Calculated properties

* YTe2 (space group No. 129): r²SCAN Wad on MgO(001) (r2SCAN) 0.08 J m-2
* Cd2Sn2As3N (space group No. 5), partner: MgO(001), face: (1 0 0): r²SCAN Wad on MgO(001) (r2SCAN) 0.09 J m-2, r2SCAN adhesion-to-cohesion ratio on the (001) surface of MgO 0.07, r2SCAN interfacial energy with MgO(001) 1.62 J m-2
* orthorhombic Fe3B (space group Pnma): r²SCAN Wad on MgO(001) (r2SCAN) 0.77 J m-2
* Mg2ZrIn3 (space group No. 65), partner: MgO(001), face: (1 3 1): r²SCAN Wad on MgO(001) (r2SCAN) 0.30 J m-2, r2SCAN adhesion-to-cohesion ratio on the (001) surface of MgO 0.18, r2SCAN interfacial energy with MgO(001) 1.66 J m-2
* Fe3Rh2Ga3 (space group No. 160): r²SCAN Wad on MgO(001) (r2SCAN) 0.47 J m-2, r2SCAN adhesion-to-cohesion ratio on the (001) surface of MgO 0.16
* CsCl-type RuGa: r²SCAN Wad on MgO(001) (r2SCAN) 1.98 J m-2, r2SCAN adhesion-to-cohesion ratio on the (001) surface of MgO 0.39